## gas-phase dissociation MgMe(OH) → MgMe + OH
ωB97M-V//ωB97X-D3(BJ) results
remark: not checked against measurements
bond dissociation energy at 0 K: 4.77 eV

## PF3 adlayer on the Pt(111) surface, lateral cell area: 1.29 nm²
r2SCAN+rVV10//rev-vdW-DF2 results
mean adsorption energy per adsorbate at 5.4 per nm² (negative values mean binding): -2.10 eV

## gas-phase dissociative electron attachment e⁻ + SiCpCl3 → SiCpCl2⁻ + Cl
B2GP-PLYP-D3(BJ)//ωB97X-D3(BJ) results
remark: not checked against measurements
thermochemical threshold at 0 K: 2.11 eV

## clean TiN(100), reaction [C2H5O]* + Ru(dmbd)(CO)3 → [C2H5O]Ru(dmbd)(CO)2* + CO (Ru(dmbd)(CO)3 = tricarbonyl(2,3-dimethylbutadiene)ruthenium) at a full inhibitor layer of ethanol (bound by EtOH → C2H5O* + ½ H2; 6.7 per nm²), 1.78 nm² supercell, gas pressure 10 Pa
transition-state theory on rev-vdW-DF2//r2SCAN+rVV10 results
remark: not checked against measurements; from a constrained structure, not a true saddle; the final products' energy is unknown; with estimated vibrations
log10(net TOF / s⁻¹) at 150 °C, without competing reactions: -67.8
log10(net TOF / s⁻¹) at 250 °C, without competing reactions: -55.5
log10(net TOF / s⁻¹) at 350 °C, without competing reactions: -47.1